crystal  symmetry  functional  result
Zn2FeWO6  P1  r2SCAN+U  nearest neighbours (W–O) 1.85 Å; nearest neighbours (Zn–O) 1.90 Å; nearest neighbours (Fe–O) 2.02 Å
Sc<sub>4</sub>Mg<sub>3</sub>Ag<sub>2</sub>  No. 12  DFT-r2SCAN  electrons per atom (filled shells, Sc 3d) 2.0; band centre from the Fermi level (filled shells, Sc 3d) -1.01 eV; electrons per atom (filled shells, Ag 4d) 9.8; band centre from the Fermi level (filled shells, Ag 4d) -5.25 eV
YSeCl  No. 59  DFT-HSE06  calculated band gap 3.17 eV
Y2CuIn8  P4/mmm  DFT-r2SCAN  resistivity times mean free path along worst axis 20.8 ×10⁻¹⁶ Ω m²
Sr<sub>2</sub>PdAu  No. 11  DFT-r2SCAN  states at the Fermi level 0.39 per eV per atom
Nb<sub>3</sub>WSe<sub>2</sub>S<sub>6</sub>  No. 44  r2SCAN+rVV10  field gradient Vzz (W) -16.3 ×10²¹ V/m²; field gradient's asymmetry (W) 0.22; field gradient Vzz (Se) -4.45 ×10²¹ V/m²; field gradient's asymmetry (Se) 0.55
Cu3GaAl2Se6  C2  DFT-r2SCAN  elastic constant (C11) 120 GPa; elastic constant (C12) 58.7 GPa; elastic constant (C13) 33.8 GPa; elastic constant (C22) 98.6 GPa; elastic constant (C23) 58.7 GPa; elastic constant (C33) 120 GPa
RbTaTeO<sub>6</sub>  No. 74  DFT-r2SCAN  electrons per atom (filled shells, Rb 4p) 6.0; band centre from the valence band top (filled shells, Rb 4p) -8.66 eV; electrons per atom (filled shells, Ta 5d) 2.3; band centre from the valence band top (filled shells, Ta 5d) -3.51 eV; electrons per atom (filled shells, Te 5s) 0.6; band centre from the valence band top (filled shells, Te 5s) -9.70 eV
ZnGa<sub>3</sub>Al<sub>2</sub>  No. 2  DFT-r2SCAN  mean Bader basin volume (Zn) 15.5 Å³; mean Bader basin volume (Ga) 19.8 Å³; mean Bader basin volume (Al) 13.0 Å³
Ca<sub>2</sub>Rh<sub>3</sub>ZnGa<sub>4</sub>  No. 115  DFT-r2SCAN  width of hyperbolic range 0.00 eV; mean interband ε2 from 800 to 2500 nm 50
CeSeCl  No. 14  r2SCAN+rVV10  other spins edge below the valence band top 1.08 eV; other spins edge above the conduction band bottom 0.70 eV
Ba5Se4S  Immm  r2SCAN+rVV10  shear modulus 24.1 GPa; Young's modulus 60.7 GPa; Poisson ratio 0.26; density 4.86 g/cm³; hydrostatic bulk modulus 41.7 GPa; universal anisotropy index 1.1
CaBi<sub>2</sub>O<sub>3</sub>(TeO<sub>3</sub>)  No. 146  DFT-r2SCAN  hole mass (in the ab plane) 0.89 m_e; hole mass (along c) 3.2 m_e
CsMoSbO<sub>6</sub>  No. 46  DFT-r2SCAN  electron density of states mass 6.4 m_e; effective density of conduction states at 300 K 4e+20 per cm³; distance to the next conduction band 0.23 eV; hole mass 3.0 m_e; hole density of states mass 4.4 m_e; effective density of valence states at 300 K 2.3e+20 per cm³
Ca<sub>2</sub>Ir<sub>2</sub>Ge<sub>2</sub>C  No. 12  DFT-r2SCAN  volume 18.2 Å³/atom
YZr3N4  Pm-3m  DFT-r2SCAN  mean interband ε2 from 800 to 2500 nm 4.2
TiPd<sub>5</sub>Sn  No. 123  DFT-r2SCAN  states at the Fermi level per eV per atom of its element (Ti 3d) 0.48; states at the Fermi level per eV per atom of its element (Pd 4d) 0.086; states at the Fermi level per eV per atom of its element (Sn 5s) 0.083; states at the Fermi level per eV per atom of its element (Sn 5p) 0.30
Ba<sub>10</sub>Ta<sub>10</sub>O<sub>21</sub>N<sub>9</sub>  No. 47  DFT-r2SCAN  electrons per atom (filled shells, Ba 5p) 5.9; band centre from the Fermi level (filled shells, Ba 5p) -12.71 eV; electrons per atom (filled shells, Ta 5d) 2.5; band centre from the Fermi level (filled shells, Ta 5d) -5.23 eV; electrons per atom (filled shells, O 2p) 5.0; band centre from the Fermi level (filled shells, O 2p) -5.11 eV
Nb<sub>3</sub>V<sub>2</sub>W<sub>2</sub>  No. 12  DFT-r2SCAN  mean Bader charge (Nb) 0.24 e; mean Bader charge (V) 0.40 e; mean Bader charge (W) -0.76 e
LiTlMnBr<sub>4</sub>  No. 82  r2SCAN+U+rVV10  mean spins with what they induce (Mn) 5 μB
VIrGa  No. 189  DFT-r2SCAN  mean Bader basin volume (V) 10.0 Å³; mean Bader basin volume (Ir) 19.8 Å³; mean Bader basin volume (Ga) 12.5 Å³
Nb<sub>2</sub>Fe<sub>3</sub>Zn  No. 194  DFT-r2SCAN  permittivity at 633 nm (ε1) -3.1; permittivity at 633 nm (ε2) 28
SrCaNiZn  No. 160  r2SCAN+rVV10  daylight through a 10 nm film 43 %; width of hyperbolic range 0.00 eV; mean interband ε2 from 800 to 2500 nm 26
AcHfIrO<sub>6</sub>  No. 149  DFT-r2SCAN  formation energy -2.59 eV/atom